Simulation summary

Task: estimate the r2SCAN result for Ge replacing Te in chalcopyrite AgAlTe2 (1 in 16).
Answer: c-axis lattice parameter 12.02 Å, mean distance between the dopant and its 4 nearest neighbours 2.506 Å and volume change per atom -1.860 %

Task: estimate the r2SCAN result for Cd replacing Pd (site 4 of 4) in tetragonal Pd9ZnBi2 in P4/mmm (11.1% Cd).
Answer: c-axis lattice parameter 12.35 Å, mean distance between the dopant and its 12 nearest neighbours 2.901 Å and volume change per atom 3.156 %

Task: estimate the r2SCAN+D3(BJ) result for As replacing S (site 3 of 3) in monoclinic Hg6S5Te in C2 (1 in 15).
Answer: c-axis lattice parameter 19.34 Å, mean distance between the dopant and its 2 nearest neighbours 2.497 Å and volume change per atom -0.882 %

Q: What does r2SCAN give for Ge substituting for N in CsNO2 in P3121 (16.7% Ge)?
A: The c-axis lattice parameter is 7.932 Å, the mean distance between the dopant and its 2 nearest neighbours is 1.702 Å and the volume change per atom is 5.424 %.

Task: estimate the r2SCAN result for Bi replacing Te in tetragonal CsAgCdTe2 in I-4m2 (25% Bi).
Answer: c-axis lattice parameter 16.43 Å, mean distance between the dopant and its 4 nearest neighbours 2.921 Å and volume change per atom 0.568 %

Q: What does HSE06 give for Br substituting for O in YBiO3 in R3c (8.33% Br)?
A: The c-axis lattice parameter is 15.96 Å, the mean distance between the dopant and its 4 nearest neighbours is 3.012 Å and the volume change per atom is 11.47 %.

Task: estimate the r2SCAN result for Tl replacing In in rhombohedral InBiTe2 in R3m (1 in 7) (remark: doubtful).
Answer: c-axis lattice parameter 24.88 Å

Task: estimate the PBEsol result for Sn replacing Ga (site 1 of 3) in orthorhombic La2Rh3PdGa4 in C222 (1 in 12).
Answer: c-axis lattice parameter 10.27 Å, mean distance between the dopant and its 4 nearest neighbours 2.638 Å and volume change per atom 1.230 %

Q: What does r2SCAN give for Sb replacing Sn (site 1 of 2) in tetragonal ordered Sn0.25Si0.25Ge0.5 in P-4m2 (25% Sb) (remark: doubtful)?
A: The c-axis lattice parameter is 23.39 Å.

Q: What does r2SCAN give for Hf replacing Re in tetragonal ReSTe in I-4m2 (1 in 8)?
A: The c-axis lattice parameter is 10.31 Å, the mean distance between the dopant and its 3 nearest neighbours is 2.421 Å and the volume change per atom is 2.607 %.

Task: estimate the r2SCAN result for Zr replacing La in tetragonal La2Cu2O5 in P4_2/m (1 in 8).
Answer: c-axis lattice parameter 5.559 Å and volume change per atom -1.874 %

Q: What does r2SCAN give for Ag replacing Cu in rhombohedral KNa2Cu3P2 in R-3m (1 in 12) (remark: doubtful)?
A: The c-axis lattice parameter is 19.49 Å.

Task: estimate the r2SCAN result for Cl substituting for O (next to 2 Nb) in K3Nb2BiO9 in P-3m1 (1 in 18).
Answer: c-axis lattice parameter 7.199 Å, mean distance between the dopant and its 2 nearest neighbours 2.575 Å and volume change per atom 6.965 %

Q: What does PBEsol give for tetragonal NaHg2GaO4 in I-42m (remark: doubtful)?
A: The c-axis lattice parameter is 8.885 Å.

Q: What does HSE06 give for orthorhombic Hg2GeTe4 in Fmm2?
A: The c-axis lattice parameter is 11.69 Å, the theoretical density is 6.627 g/cm³, the mean nearest-neighbour distance is 2.667 Å and the mean interatomic distance between mercury and its 4 nearest neighbouring atoms is 2.843 Å.

Q: What does r2SCAN+D3(BJ) give for P replacing O in CdI2-type NiO2 (1 in 18) (remark: doubtful)?
A: The c-axis lattice parameter is 4.256 Å and the volume change per atom is -0.640 %.

Task: estimate the PBEsol result for orthorhombic Li2AgAsSe2S2 in Fmm2 (remark: doubtful).
Answer: c-axis lattice parameter 10.73 Å

Task: estimate the r2SCAN+D3(BJ) result for In3GaSe2S2 in Cm (remark: doubtful).
Answer: c-axis lattice parameter 9.573 Å

Q: What does HSE06 give for tetragonal Rb2NaZrOF5 in I4mm (remark: doubtful: two programs disagree under PBEsol)?
A: The c-axis lattice parameter is 8.849 Å.

Q: What does r2SCAN give for Zn replacing Ga (next to 5 Ga) in tetragonal BaCoGa6 in P4/mmm (16.7% Zn) (remark: doubtful)?
A: The c-axis lattice parameter is 8.229 Å.

Q: What does r2SCAN give for As substituting for O in rutile SnO2 in P42/mnm (12.5% As)?
A: The c-axis lattice parameter is 3.313 Å, the mean distance between the dopant and its 3 nearest neighbours is 2.371 Å and the volume change per atom is 16.04 %.

Q: What does HSE06 give for LiFeHf2O6 in R3 (remark: doubtful: two programs disagree under PBEsol)?
A: The c-axis lattice parameter is 13.96 Å.

Q: What does r2SCAN+rVV10 give for As replacing Se (next to 3 Ti) in trigonal TiMoSe2Te2 in P3m1 (1 in 8) (remark: doubtful: two programs disagree under rev-vdW-DF2)?
A: The c-axis lattice parameter is 13.40 Å.

Task: estimate the r2SCAN result for Bi replacing Al in rhombohedral Al6Ge5 in R-3c (8.33% Bi).
Answer: c-axis lattice parameter 11.76 Å, mean distance between the dopant and its 5 nearest neighbours 2.909 Å and volume change per atom 3.873 %

Q: What does r2SCAN give for monoclinic Ca2Pd2CuGe3 in Pm?
A: The c-axis lattice parameter is 8.919 Å, the theoretical density is 6.184 g/cm³, the mean nearest-neighbour distance is 2.603 Å and the mean interatomic distance between calcium and its 14 nearest neighbouring atoms is 3.233 Å.

Q: What does PBEsol give for triclinic TlCrBF6 in P1?
A: The c-axis lattice parameter is 6.812 Å, the theoretical density is 4.002 g/cm³, the mean nearest-neighbour distance is 1.679 Å and the mean interatomic distance between thallium and its 2 nearest neighbouring atoms is 2.560 Å.

Q: What does r2SCAN+rVV10 give for Sn replacing Ge in orthorhombic GeF2 in P2_12_12_1 (25% Sn) (remark: doubtful)?
A: The c-axis lattice parameter is 7.972 Å, the mean distance between the dopant and its 2 nearest neighbours is 2.146 Å and the volume change per atom is 3.356 %.

Task: estimate the HSE06 result for monoclinic BiSb3S6 in P2_1/m (remark: doubtful).
Answer: c-axis lattice parameter 11.98 Å

Q: What does r2SCAN give for N replacing O (next to 1 Ti and 2 W) in tetragonal HfWTi2O8 in P-4m2 (6.25% N) (remark: doubtful: the cells may differ in a second way, such as a distortion that only some of them made, so their differences needn't come from the stated change)?
A: The c-axis lattice parameter is 9.609 Å, the mean distance between the dopant and its 3 nearest neighbours is 1.938 Å and the volume change per atom is 2.765 %.

Q: What does r2SCAN give for AuAgPd2In2 in Cm?
A: The c-axis lattice parameter is 5.745 Å, the theoretical density is 11.79 g/cm³, the mean nearest-neighbour distance is 2.784 Å and the mean interatomic distance between silver and its 14 nearest neighbouring atoms is 3.038 Å.

Q: What does r2SCAN give for As replacing Nb (7-fold site) in tetragonal Nb5Te4 in I4/m (1 in 15) (remark: doubtful: the cells may differ in a second way, such as a distortion that only some of them made, so their differences needn't come from the stated change)?
A: The c-axis lattice parameter is 4.241 Å, the mean distance between the dopant and its 7 nearest neighbours is 2.806 Å and the volume change per atom is 9.738 %.

Task: estimate the HSE06 result for Ir replacing Ge in scheelite-type HfGeO4 (25% Ir).
Answer: c-axis lattice parameter 10.44 Å, mean distance between the dopant and its 4 nearest neighbours 1.947 Å and volume change per atom 1.374 %